Formula & Symmetry & System & Theory & Height relative to the unrelaxed step edge [Å] & Signed horizontal distance from the ideal, unrelaxed step edge (downhill positive) [Å] & Closest N-Ru contact [Å] \\
\hline
ruthenium & P63/mmc & atomic N adsorbate on the (0001)-oriented surface, unreconstructed, with the A step (close-packed, with a square microfacet), on the vicinal (01-19) surface with terraces 10.5 Å wide on average, between A and B steps in turn, one N per 8.1 Å of step, with N at the step, in an hcp hollow, bonded to 2 Ru of the step's edge and 1 Ru of the terrace & PBEsol & 0.87 & -0.71 & 1.90 \\